When ordered Hf$_{0.25}$Ti$_{0.75}$Si [Pmmm, no. 47] is calculated with GGA-PBE, the volume is 15 Å³ per atom.
We ran WC on the (10$\bar{1}$0) surface plane of sodium indate [R$\bar{3}$m, no. 166] (4.7 Å thick film) (remark: doubtful: it includes the strain energy of another functional's geometry) and found that its surface energy is 1.6 J/m².
We ran r²SCAN on the (001) surface plane of B20 nickel monosilicide [P2$_1$3, no. 198] (8.9 Å thick film) and found that its work function is 4.8 eV. Measurements on NiSi (Pnma) find a work function of 4.82 eV.
When a neutral In interstitial in InGa2N3 [P3m1] (36-atom cell) is calculated with GGA-PBEsol, the largest shift of a host atom is 1.395 Å.
When the (110) surface plane of NiPdSi [F$\bar{4}$3m, no. 216] (5.9 Å thick film) is calculated with GGA-PBEsol (remark: doubtful: it includes the strain energy of another functional's geometry), the surface energy is 1.5 J/m².
When Zn$_{Al}$ in Al$_2$NbRu$_4$Ti [R$\bar{3}$m, no. 166] (dopant: Zn, 25%) is calculated with GGA-PBE (remark: doubtful), the density of states within about 0.4 eV of the Fermi level is 0.577 states/eV per atom.
We ran GGA-PBE on the (111) surface plane of calcium fluoride [Fm$\bar{3}$m, no. 225] (9.2 Å thick film) and found that its computed band gap is 6.9 eV. In experiments on bulk CaF2 (fluorite, Fm-3m), the band gap is 12.0 eV.
When the (010) surface plane of silica [Pna2$_1$, no. 33] (10.6 Å thick film) is calculated with HSE06@PBE, the ionization potential is 9.4 eV. In the lab, SiO2 (amorphous) shows an ionisation energy of 9.4 eV.
We ran GGA-PBEsol on the (11-20) surface of TiNiSi4 [R-3m] (7.3 Å film) and found that its density of states within about 0.2 eV of the Fermi level is 0.480 states/eV per atom.
We ran GGA-PBEsol on the (111) surface plane of L12 Co$_3$Pt (6.2 Å thick film) and found that its density of states within about 0.2 eV of the Fermi level is 1.293 states/eV per atom, its spin polarisation near the Fermi level is -66.09 % and its largest spin moment on one atom is 1.804 μB.
When neutral Va$_{O}$ in scandium oxysulfide [P6$_3$/mmc, no. 194] (30-site supercell) is calculated with B3LYP (remark: doubtful), the computed widest gap near the Fermi level is 1.826 eV.
We ran PET-OMat-S (machine-learned potential) on a 2D slab of ordered InBr$_{0.5}$Cl$_{0.5}$ (remark: doubtful: the cell and its end members may not have kept one structure) and found that its energy of mixing from InCl and InBr as such sheets is 6.438 meV/atom.
We ran PET-MAD-S 1.6 (machine-learned potential) on La$_{Rb}$ in Cu$_4$RbS$_3$ [P4/mmm, no. 123] (site fraction 1/4) and found that its substitution energy is -2.0 eV.
We ran WC on the (001) surface of galena (PbS) [Fm-3m] (9.0 Å film) and found that its ionization potential is 4.4 eV. As measured, PbS (Fm-3m) has an ionisation energy of 5 eV (photoemission threshold).
We ran GGA-PBEsol on the (110) surface plane of zinc-blende tin carbide (H-terminated 5.3 Å slab) and found that its computed smallest direct gap is 2.485 eV.
When neutral Va$_{Te}$ (site 4 of 4) in BiS$_2$Sb$_3$Te$_4$ [Cm, no. 8] (30-atom simulation cell, with respect to the elemental phases) is calculated with PET-OMat-S+D3(BJ) (machine-learned potential), the formation energy is 1.8 eV.
When BiS$_6$Sb$_3$ [Cm, no. 8] is calculated with GLLB-SC, the mean electron effective mass is 0.34 electron masses.
When HfNiSi$_4$Ti$_2$ [Pm, no. 6] is calculated with DFT-LDA (remark: doubtful: it includes the strain energy of another functional's geometry), the energy of mixing from Ti3NiSi4 and Hf3NiSi4 in the Pm structure is 36.38 meV/atom.
When neutral H$_{i}$ in ordered Mg$_{0.5}$Zn$_{0.5}$Se [P3m1, no. 156] (36-site supercell) is calculated with HSE (remark: doubtful), the computed widest gap near the Fermi level is 1.570 eV.
When Ag$_{Sr}$ in strontium hydride [Fm$\bar{3}$m, no. 225] (site fraction 1/16) is calculated with GGA-PBEsol, the mean distance from the doped site to its 8 nearest neighbours is 2.672 Å and the change in volume per atom is -0.689 %.
When the (001) surface of Ti [Fm-3m] (14.2 Å film) is calculated with GGA-PBE, the density of states within about 0.2 eV of the Fermi level is 1.907 states/eV per atom.
We ran GGA-PBE on the (110) surface of Ta [Im-3m] (9.4 Å film) and found that its mean distance to the nearest neighbour is 2.784 Å, its distance between the film's outermost nuclei is 6.815 Å and its shortest distance between two atoms is 2.784 Å.
When Ga$_{Mg}$ in sodium magnesium fluoride [Cmcm, no. 63] (dopant: Ga, 16.7%) is calculated with WC, the net spin moment of the cell is 0.928 μB and the largest spin moment on one atom is 0.415 μB.
When AgAu$_5$ [C2/m, no. 12] is calculated with r²SCAN, the density of states within about 0.2 eV of the Fermi level is 0.255 states/eV per atom.